{"formula": "Cl-saturated Si(111) (one Cl bonded to each top Si atom) after 6.9 Cl per nm² has been adsorbed", "case": "removal of one surface atom as SiCl4(g), 1.15 nm² surface cell", "xc": "HSE06//r2SCAN+rVV10", "remark": "not checked against measurements; a rebuilt layer, which a real surface needn't reach; an upper bound", "removal energy of the most easily removed site found, with surface species providing any ligands [eV]": 0.32}
{"formula": "initially clean Cu(111) after adsorption of 18.2 F atoms per nm²", "case": "removal of one surface atom as CuF(g), 0.66 nm² surface cell", "xc": "rev-vdW-DF2//r2SCAN+rVV10", "remark": "not checked against measurements; a rebuilt layer, which a real surface needn't reach; an upper bound", "removal energy of the most easily removed site found, with surface species providing any ligands [eV]": 2.85}
{"formula": "Si0.5Ge0.5(100)-2×1 with one H per dimer atom, post-replacement of 6.5 H/nm² with Cl", "case": "removal of one surface atom as SiCl4(g), 1.23 nm² surface cell", "xc": "r2SCAN+rVV10", "remark": "not checked against measurements; an upper bound; one random arrangement of the alloy", "removal energy of the most easily removed site found, with surface species providing any ligands [eV]": 3.44}